{"formula": "calcium metaniobate (CaNb2O6)", "sg": "C2/m", "xc": "MACE-MPA-0 (machine-learned potential)", "polycrystalline shear modulus in the Voigt-Reuss-Hill approximation [GPa]": 45.83, "VRH-averaged elastic modulus E [GPa]": 117.6, "ν_H": 0.283, "longitudinal sound speed in the polycrystalline material [km s⁻¹]": 6.059, "polycrystalline transverse sound velocity [km s⁻¹]": 3.331, "θ_D^el [K]": 454.6}
{"formula": "Y2CoZn", "sg": "Fm-3m", "case": "Ni substituting for Co, 1 in 8", "xc": "AM05", "remark": "doubtful: it includes the strain energy of another functional's geometry", "energy of substitution [eV]": -0.55}
{"formula": "PuRh3", "sg": "Pm-3m", "xc": "r2SCAN meta-GGA", "electronic density of states near the Fermi level (within about 0.4 eV) [states/eV per atom]": 2.438}
{"formula": "NaO2Br", "sg": "P21/c", "case": "Va(O) (q = 0) center (4-fold site), 32-atom cell, from the pure elements", "xc": "DFT-LDA", "remark": "doubtful: it includes the strain energy of another functional's geometry", "formation enthalpy [eV]": 0.42}
{"formula": "Rb2VF2Br4", "sg": "I4/mmm", "xc": "HSE06 hybrid DFT", "calculated energy band gap [eV]": 2.38}
{"formula": "In5Ga2Sn4", "sg": "C2/m", "case": "Pb substituting for Sn (8-fold site), 1 in 12", "xc": "DFT (PBEsol)", "remark": "doubtful", "electronic density of states near the Fermi level (within about 0.4 eV) [states/eV per atom]": 0.445}
{"formula": "SrCaHfBiO6", "sg": "Cm", "xc": "r2SCAN meta-GGA", "average bond length from Ca to its 5 closest atoms [Å]": 2.418, "average bond length from Sr to its 5 closest atoms [Å]": 2.565}
{"formula": "HfZrN2", "sg": "Pmmn", "xc": "PET-OMat-S (machine-learned potential)", "bulk modulus [GPa]": 244}